Computed values

LDA run on ordered GaP0.2As0.8 (I-4) finished: mean electron mass = 0.04 m_e
SCAN run on BiLi2ScTe4 (P2/m) (remark: doubtful) finished: mean electron mass = 0.67 m_e
HSE06 run on AlCsH4 (F-43m) finished: mean electron mass = 0.79 m_e
LDA run on AsO5Ta (P4/nmm) finished: mean electron mass = 0.90 m_e
r2SCAN run on CdHfN2 (R-3m) finished: mean electron mass = 0.23 m_e
PBEsol run on ordered Zn0.25Mg0.75Se0.25Te0.25S0.5 (Pmm2) finished: mean electron mass = 0.21 m_e
r2SCAN run on BaMoO4 (Cmcm) finished: mean electron mass = 1.41 m_e
HISS run on ordered GaP0.25As0.25Sb0.5 (Pmm2) finished: mean electron mass = 0.10 m_e
rVV10 run on HgPbS2 (P-4m2) finished: mean electron mass = 0.26 m_e
rVV10 run on ordered In0.75Ga0.25TeI (P1) finished: mean electron mass = 0.23 m_e
r2SCAN+rVV10 run on Ca3Al2Se6 (R3) finished: mean electron mass = 0.31 m_e
HISS run on ordered CuScS1.5Te0.5 (C2) finished: mean electron mass = 0.45 m_e
r2SCAN+rVV10 run on ordered Ba0.25Ca0.75Te (Cmmm) (remark: doubtful) finished: mean electron mass = 0.37 m_e
r2SCAN+rVV10 run on Br6Ge2Sr (C2/m) finished: mean electron mass = 0.62 m_e
GAM run on Pb4S4SeSn (R-3m) (remark: doubtful) finished: mean electron mass = 0.19 m_e
HSE06+D3(BJ) run on RaAlInBr6 (R3) finished: mean electron mass = 1.05 m_e